Simulation summary

crystal, space group, case, functional, remark, result, lab value
RuO2, P42/mnm, -, DFT-LDA, -, DOS within ~0.2 eV of EF 0.564 states/eV per atom, -
BiTaS2Se2, P3m1, P = 1.5 GPa, PBE+D3(BJ), -, lattice constant a 3.464 Å; unit-cell parameter c 12.45 Å; ρ 7.854 g/cc; average nearest-neighbor distance 2.652 Å; minimum first-shell distance around Se 2.620 Å; largest Se–ligand distance in the first coordination shell 2.965 Å, -
K4CrPtF12, R-3m, "(0001) biaxial strain, ε = +1.5%", GGA-PBEsol, doubtful, DOS within ~0.4 eV of EF 0.220 states/eV per atom; spin polarization near the Fermi level 96.65 %, -
FeCoNi2B2, Fmm2, "+2.4% uniaxial strain along [010], other dimensions held", GGA-PBEsol, doubtful, magnetic moment 0.5 μB/atom, -
FeSe (iron selenide), -, "atomically thin sheet, ε_biax = +2% in plane", PET-OMAD-S (machine-learned potential), -, lowest optical phonon frequency at Γ (imaginary shown as negative) 140.1 1/cm, -
Cu2InAlO4, P-3m1, on the lattice of Cu2GaAlO4, r2SCAN meta-GGA, -, theoretical energy band gap 1.3 eV, -
Y3AlO6, R3, -, GGA-PBEsol, -, electron effective mass 0.54 mₑ, -
HfSnO4, Pmmn, -, GGA-PBEsol, -, lowest optical phonon frequency at Γ (imaginary shown as negative) -68.91 1/cm; mean clamped-ion dielectric constant 5.228; n∞ (orientational average) 2.287, -
SrPbAsI, Pmm2, -, PBE0@PBE, -, "theoretical direct gap Eg,dir 2.378 eV", -
GaAl3P2As2, Pm, "(001) biaxial strain, ε = +1%", GGA-PBE, -, E_strain 2.081 meV/atom; average in-plane stress (tensile positive) 1.531 GPa, -
Sn3Si5, C2/c, under uniaxial strain of -2.4% in the [100] direction, GGA-PBE, -, hole conductivity effective mass (directional harmonic mean) 0.134 mₑ; E_strain 5.184 meV/atom; uniaxial normal stress (compression negative) -2.709 GPa, -
PtWS2Te2, P3m1, -, rev-vdW-DF2, -, DOS within ~0.2 eV of EF 0.510 states/eV per atom, -
RbF (rubidium fluoride), F-43m, -, RPBE, -, theoretical energy band gap 4.6 eV, "RbF (NaCl structure, Fm-3m): band gap = 10.3 eV"
ScInN2, P2/m, -, GGA-PBEsol, -, V/N 12 A^3/atom, -
Ti2TaCu3, P3m1, at 5 GPa, EAM (force field), -, V/N 14 A^3/atom, -
PCl3 (phosphorus trichloride), P6_3, -, SevenNet-l3i5+D3(BJ) (machine-learned potential), -, V/N 30 A^3/atom, -